When CuAlCr₄S₈ in #216 is calculated with r2SCAN and HSE06 (remark: signs depend on the cell's orientation), the piezoelectric stress constant (e14) is -0.01 C/m².